the gas-phase electron-impact dissociative ionization TaOCl2 + e⁻ → Cl⁺ + TaOCl + 2e⁻ was studied in ωB97M-V//ωB97X-D3(BJ) (remark: not checked against measurements; a ground state's spin is unsure; spin-contaminated; lacks the spin-orbit correction), where its thermochemical threshold energy at 0 K equals 18.30 eV.
Within B2GP-PLYP-D3(BJ)//ωB97X-D3(BJ), the gas-phase dissociative electron attachment e⁻ + (CF3)2CHOH → CF3CHOH⁻ (rearranged) + CF3 (parent molecule: hexafluoroisopropanol) (remark: not checked against measurements) is found to have a thermochemical threshold energy at 0 K of 1.27 eV.
the gas-phase ion-pair dissociation e⁻ + MoF4 → MoF3⁺ + F⁻ + e⁻ was studied in PBE0-D3(BJ)//ωB97X-D3(BJ) (remark: not checked against measurements), where its thermochemical threshold energy at 0 K equals 10.75 eV.
Within PBE0-D3(BJ)//ωB97X-D3(BJ), the gas-phase dissociative electron attachment e⁻ + TiCp2 → TiCp + Cp⁻ (remark: not checked against measurements; a ground state's spin is unsure) is found to have a thermochemical threshold energy at 0 K of 3.00 eV.
Within r2SCAN-D4//ωB97X-D3(BJ), the gas-phase ion-pair dissociation e⁻ + CoH2F → CoHF⁺ + H⁻ + e⁻ (remark: not checked against measurements; a ground state's spin is unsure; a species has a lower, rearranged form) is found to have a thermochemical threshold energy at 0 K of 10.57 eV.
the gas-phase DEA reaction SiHI2 + e⁻ → SiI2 + H⁻ was studied in r2SCAN-D4//ωB97X-D3(BJ) (remark: not checked against measurements), where its thermochemical threshold energy at 0 K equals 1.60 eV.
the gas-phase dissociative ionization e⁻ + TaPhF4 → TaPhF3 + F⁺ + 2 e⁻ was studied in r2SCAN-D4//ωB97X-D3(BJ) (remark: not checked against measurements), where its thermochemical threshold energy at 0 K equals 23.74 eV.
Within PBE0-D3(BJ)//ωB97X-D3(BJ), the gas-phase dissociative electron attachment e⁻ + MoCp(NH2) → MoCp⁻ + NH2 (remark: not checked against measurements) is found to have a thermochemical threshold energy at 0 K of 3.21 eV.
the gas-phase dissociative ionization e⁻ + HfCp(NH2) → HfCp + NH2⁺ + 2 e⁻ was studied in PBE0-D3(BJ)//ωB97X-D3(BJ) (remark: not checked against measurements), where its thermochemical threshold energy at 0 K equals 15.51 eV.
the gas-phase dissociative ionization e⁻ + Co(NH2) → Co + NH2⁺ + 2 e⁻ was studied in r2SCAN-D4//ωB97X-D3(BJ) (remark: not checked against measurements), where its thermochemical threshold energy at 0 K equals 13.86 eV.
the gas-phase dissociative ionization e⁻ + AlMe(NCO) → Al(NCO)⁺ + CH3 + 2 e⁻ was studied in CCSD(T)//ωB97X-D3(BJ) (remark: not checked against measurements), where its thermochemical threshold energy at 0 K equals 10.61 eV.
Within ωB97M-V//ωB97X-D3(BJ), the gas-phase electron-impact dissociative ionization SiH3(NSi2H6) + e⁻ → H⁺ + SiH2(NSi2H6) + 2e⁻ (remark: not checked against measurements) is found to have a thermochemical threshold energy at 0 K of 17.35 eV.
the gas-phase dissociative ionization e⁻ + InMe3(OH2) → InMe2(OH2) + CH3⁺ + 2 e⁻ was studied in PBE0-D3(BJ)//ωB97X-D3(BJ) (remark: not checked against measurements), where its thermochemical threshold energy at 0 K equals 12.68 eV.
Within B2GP-PLYP-D3(BJ)//ωB97X-D3(BJ), the gas-phase DEA reaction IrOBr3 + e⁻ → IrBr3 + O⁻ (remark: not checked against measurements) is found to have a thermochemical threshold energy at 0 K of 3.06 eV.
dissociative ionization of gaseous ZrCl(OH)2 by electron impact to give ZrCl(OH) + OH⁺ + 2 e⁻ was studied in B2GP-PLYP-D3(BJ)//ωB97X-D3(BJ) (remark: not checked against measurements; a ground state's spin is unsure), where its thermochemical threshold energy at 0 K equals 18.66 eV.
AlBr2⁻ formation by electron attachment to gas-phase AlFBr2 with loss of a neutral fluorine atom was studied in r2SCAN-D4//ωB97X-D3(BJ) (remark: not checked against measurements), where its thermochemical threshold energy at 0 K equals 4.15 eV.
the gas-phase dissociative ionization e⁻ + InBr2I → InBr2 + I⁺ + 2 e⁻ was studied in PBE0-D3(BJ)//ωB97X-D3(BJ) (remark: not checked against measurements), where its thermochemical threshold energy at 0 K equals 12.93 eV.
the capture of a free electron by vapor-phase V(NH2)2 with dissociation to V(NH2)⁻ + NH2 was studied in r2SCAN-D4//ωB97X-D3(BJ) (remark: not checked against measurements), where its thermochemical threshold energy at 0 K equals 3.25 eV.
the gas-phase dissociative electron attachment e⁻ + InMe2(hfac) → InMe2⁻ + hfac (hfac: hexafluoroacetylacetonato) was studied in PBE0-D3(BJ)//ωB97X-D3(BJ) (remark: not checked against measurements), where its thermochemical threshold energy at 0 K equals 3.18 eV.
the reaction Te(OH)(g) + e⁻ → Te(g) + OH⁺(g) + 2e⁻ was studied in PBE0-D3(BJ)//ωB97X-D3(BJ) (remark: not checked against measurements), where its thermochemical threshold energy at 0 K equals 15.55 eV.
the gas-phase dissociative electron attachment e⁻ + NHEt → MeCH=NH + H⁻ (parent molecule: ethylaminyl radical) was studied in PBE0-D3(BJ)//ωB97X-D3(BJ) (remark: not checked against measurements), where its thermochemical threshold energy at 0 K equals 0.63 eV.
the gas-phase dissociative electron attachment e⁻ + TeH(OEt) → TeH + OEt⁻ was studied in B2GP-PLYP-D3(BJ)//ωB97X-D3(BJ) (remark: not checked against measurements), where its thermochemical threshold energy at 0 K equals 0.42 eV.
Within PBE0-D3(BJ)//ωB97X-D3(BJ), the polar dissociation of an isolated HfF3(NH2) molecule to HfF3⁺ and NH2⁻ by electron impact (remark: not checked against measurements) is found to have a thermochemical threshold energy at 0 K of 12.02 eV.
the gas-phase DEA reaction IF2 + e⁻ → IF + F⁻ was studied in PBE0-D3(BJ)//ωB97X-D3(BJ) (remark: not checked against measurements), where its thermochemical threshold energy at 0 K equals -1.08 eV.